| compound | system | functional | remark | result |
|---|---|---|---|---|
| reaction H₂* → 2 H* on Si-terminated TaSi₂(101̄2) precovered with 5.2 Cl per nm² | A = 1.53 nm² | rev-vdW-DF2 | - | breaking H–H bond length in the transition state 1.17 Å; TS imaginary mode frequency with a frozen slab (absolute value) 941 1/cm; net atomic Bader charges summed over the adsorbate in the transition state -0.36 e; ZPE correction to the forward barrier -0.01 eV |
| the reaction H2* → 2 H* on Mo(321) precovered with 3.0 (CH3)3CN per nm² | 1.67 nm² cell | rev-vdW-DF2 | the layer has a lower arrangement that the search missed; the layer rearranges into a higher form than its reference, and a lower one may exist; the search may have missed a lower arrangement of the layer | breaking H–H bond length in the transition state 1.05 Å; TS imaginary mode frequency with a frozen slab (absolute value) 620 1/cm; net atomic Bader charges summed over the adsorbate in the transition state -0.35 e |